Calculated properties

monoclinic Ta2PtS6 (space group C2/m, monoclinic), Se_S center (site 2 of 3), site fraction 1/18 by r²SCAN+D3(BJ) → substitution energy E_sub 0.5 eV
rhombohedral HgSrO2 (space group R-3m, rhombohedral), Bi_Hg center, site fraction 1/7 by DFT-r2SCAN → substitution energy E_sub 0.2 eV
trigonal Ga6RuSr2 (space group P-3, trigonal), Hg_Ga center, site fraction 1/18 by r²SCAN+SOC (remark: doubtful: it includes the strain energy of another functional's geometry) → substitution energy E_sub 0.2 eV
Pd2In3 (space group P-3m1), Co substituting for Pd, 1 in 12 by DFT-PBEsol → substitution energy E_sub 1.4 eV
zincblende BP, Te_B center, site fraction 1/27 by DFT-PBEsol → substitution energy E_sub 7.1 eV
monoclinic Al8As3Sb5 (space group Pm, monoclinic), P_Sb center (site 2 of 4), site fraction 1/20 by DFT-HSE06 → substitution energy E_sub -0.6 eV
triclinic Y2C2Se (space group P-1, triclinic), O_C center (site 2 of 2), site fraction 1/12 by OFR2 → substitution energy E_sub -2.9 eV
orthorhombic NiCoLaAs2 (space group Cmme, orthorhombic), Si_As center (4-fold site), site fraction 1/12 by r²SCAN+SOC → substitution energy E_sub 0.3 eV
tetragonal HgMgSi2As4 (space group I-4, tetragonal), Se_As center, site fraction 1/20 by MS-PBEl (remark: doubtful: it includes the strain energy of another functional's geometry) → substitution energy E_sub 0.6 eV
cubic Al3Fe2Si (space group Fd-3m, cubic), Au_Fe center, site fraction 1/8 by DFT-r2SCAN (remark: doubtful: the cells may be in different spin or electronic states, so their differences needn't come from the stated change) → substitution energy E_sub 0.6 eV
orthorhombic Ag2S (space group Cmcm, orthorhombic), Hg_Ag center (6-fold site), site fraction 1/16 by optB88-vdW (remark: doubtful: it includes the strain energy of another functional's geometry) → substitution energy E_sub 0.9 eV
orthorhombic Nb3NaO8 (space group Ibam, orthorhombic), Ti_Nb center (8-fold site), site fraction 1/6 by DFT (LDA) (remark: doubtful: it includes the strain energy of another functional's geometry) → substitution energy E_sub 1.9 eV
kesterite-type SnZnCu2S4, Ta_Zn center, site fraction 1/5 by DFT-r2SCAN → substitution energy E_sub 1.7 eV
AgAlSnSe4 (space group Imma), Hg substituting for Al, 1 in 4 by DFT (LDA) (remark: doubtful: it includes the strain energy of another functional's geometry) → substitution energy E_sub 2.3 eV
orthorhombic Sn4CoSc (space group Fmmm, orthorhombic), Zn_Co center, site fraction 1/4 by DFT-r2SCAN (remark: doubtful) → substitution energy E_sub 0.8 eV
Ga5Al2As7 (space group Imm2), Ge substituting for Ga (site 3 of 3), 1 in 10 by PET-OMat-S (machine-learned potential) → substitution energy E_sub 1.0 eV
TiO2-II, Ba_Ti center, site fraction 1/16 by DFT-r2SCAN → substitution energy E_sub 6.7 eV
In7As2Sb5 (space group P1), Ga substituting for In (site 1 of 7), 1 in 14 by r²SCAN+rVV10 (remark: doubtful: it includes the strain energy of another functional's geometry) → substitution energy E_sub 0.0 eV
tetragonal Ru2Ge3 (space group P-4c2, tetragonal), Ag_Ru center (site 1 of 3), site fraction 1/16 by DFT-r2SCAN → substitution energy E_sub 3.5 eV
Fe2TlS2 (space group I4/mmm), Mn substituting for Fe, 1 in 10 by DFT-HSE06 → substitution energy E_sub 0.3 eV
HfTiV2Ge2 (space group I4mm), Ta substituting for V, 1 in 10 by DFT-PBEsol → substitution energy E_sub 0.2 eV
rhombohedral GaSc3O6 (space group R-3, rhombohedral), Sn_Ga center (site 1 of 2), site fraction 1/4 by PET-OMat-S (machine-learned potential) → substitution energy E_sub 1.8 eV
cubic AlFe2Mn (space group Fm-3m, cubic), Ti_Mn center, site fraction 1/8 by PET-OMat-S (machine-learned potential) (remark: not the ground state) → substitution energy E_sub -1.3 eV
hexagonal Hf4C2SbTe (space group P-6m2, hexagonal), Mo_Sb center, site fraction 1/4 by DFT-r2SCAN → substitution energy E_sub 2.7 eV
triclinic Zn3NiZr (space group P-1, triclinic), Al_Zn center (6-fold site), site fraction 1/18 by DFT-r2SCAN → substitution energy E_sub -0.5 eV
trigonal Ti2NbSi2C5 (space group P3m1, trigonal), B_C center (next to 3 Si and 1 Ti), site fraction 1/15 by BEEF-vdW (remark: doubtful: it includes the strain energy of another functional's geometry) → substitution energy E_sub 0.6 eV
MgZr2In5 (space group Pbam), Pb substituting for In (site 2 of 3), 1 in 20 by DFT-HSE06 (remark: doubtful: it includes the strain energy of another functional's geometry) → substitution energy E_sub 0.9 eV
La3BiO6 (space group R-3), S substituting for O (site 2 of 2), 1 in 24 by BEEF-vdW (remark: doubtful: it includes the strain energy of another functional's geometry) → substitution energy E_sub 2.1 eV
tetragonal Ag2Pd5Nb (space group I4/mmm, tetragonal), Au_Pd center (next to 4 Ag, 2 Nb and 6 Pd), site fraction 1/20 by DFT-r2SCAN → substitution energy E_sub 0.2 eV
cubic ZnCu3 (space group Pm-3m, cubic), Ni_Cu center, site fraction 1/24 by DFT-r2SCAN → substitution energy E_sub -0.1 eV
hexagonal Sc4As3Te (space group P6_3/mmc, hexagonal), Ni_As center (site 1 of 2), site fraction 1/18 by DFT-r2SCAN → substitution energy E_sub 4.1 eV
InGa3Al2As6 (space group C2), Tl substituting for Ga (site 1 of 2), 1 in 12 by DFT-r2SCAN → substitution energy E_sub 1.2 eV